Simulation summary

Within r2SCAN, monoclinic Sr2RhTeO6 [C2/m, #12] is found to have a shortest Te–O distance of 1.91 Å, a shortest Rh–O distance of 1.99 Å and a shortest Sr–O distance of 2.46 Å.
Within r2SCAN, tetragonal BaAg2Sn2 [P4/nmm, #129] is found to have a shortest Ag–Sn distance of 2.78 Å and a shortest Ba–Sn distance of 3.68 Å.
Within r2SCAN, Ba2Au4Sn3Bi [P-4m2] is found to have a shortest Au–Sn distance of 2.72 Å, a shortest Au–Bi distance of 2.91 Å and a shortest Ba–Au distance of 3.64 Å.
rhombohedral Ca6V2N6H [R-3, #148] was studied in r2SCAN, where its shortest V–N distance equals 1.82 Å, its shortest Ca–N distance equals 2.45 Å and its shortest Ca–H distance equals 2.69 Å.